| Formula | Space group | Case | Theory | Result |
|---|---|---|---|---|
| Zn3BeO4 | I-42m | - | DFT-r2SCAN | ρ_calc 5.40 g/cm³; formation energy with respect to competing phases 39 meV atom⁻¹; energy of cohesion 4.35 eV/atom |
| Na17Li3H2(CH3)2(CN2)8 | #1 | - | r2SCAN+rVV10 | elastic shear modulus 22 GPa; modulus of elasticity 54 GPa |
| NiB36N36 | P3m1 | (0001) surface, no spin | r2SCAN+rVV10 | surface energy γ 0.21 J/m^2 |
| Pb31TeSe32 | #8 | - | HSEsol | ρ_calc 8.27 g/cm³; formation energy with respect to competing phases 29 meV atom⁻¹ |
| BiVO4 | #14 | - | DFT-r2SCAN | net magnetization 0.00 Bohr magnetons per atom |
| CaTi4Ge3O12 | #148 | - | DFT-r2SCAN | mean atomic volume 13.1 A^3/atom |
| ScPb2 | #180 | - | DFT-HSE06 | ρ_calc 9.77 g/cm³; formation energy with respect to competing phases 116 meV atom⁻¹ |
| Rb4Hf2B7N7F12 | P1 | - | DFT-r2SCAN | net magnetization 0.00 Bohr magnetons per atom |
| Sr3Nb6F20 | P-3c1 | - | DFT-r2SCAN | formation energy -3.33 eV/atom |
| WRu3 | P63/mmc | (10-10) surface | DFT-r2SCAN | surface energy γ 2.73 J/m^2 |
| (02-27) ScTi2Mo2Tc2 surface | #166 | - | DFT-r2SCAN | surface energy γ 2.55 J/m^2 |
| Sr5N3 | #12 | - | r2SCAN+rVV10 | calculated bandgap energy 0.00 eV |